First-principles data

crystal  space group  functional  result
AgBi2S6Sb  R3, No. 146  r2SCAN+rVV10  occupied Sb 5s band centre relative to the VBM -10.45 eV; n(Sb 5p) per atom summed over filled states 2.5; n(S 3p) per atom summed over filled states 4.7; occupied S 3p band centre relative to the VBM -2.50 eV
CsScVI6  P312  r2SCAN+U+rVV10  occupied I 5p band centre relative to the VBM -2.11 eV
Cs3Ca2NpS6  C2/m  r2SCAN+rVV10  occupied S 3p band centre relative to the VBM -1.61 eV
Br6Tl3V  P21/c, No. 14  r2SCAN+U+rVV10  occupied Br 4p band centre relative to the VBM -2.04 eV
AlBi2Cs2Na  Ibam, No. 72  r2SCAN+rVV10  occupied Bi 6p band centre relative to the VBM -1.28 eV
Cl6LiRbTh  P-31c, No. 163  r2SCAN+rVV10  occupied Cl 3p band centre relative to the VBM -0.82 eV
Cs2NpS6Sr2  C2/m, No. 12  r2SCAN+rVV10  occupied S 3p band centre relative to the VBM -1.29 eV
Cl4CuLiTl2  Fddd, No. 70  r2SCAN+rVV10  occupied Cl 3p band centre relative to the VBM -3.45 eV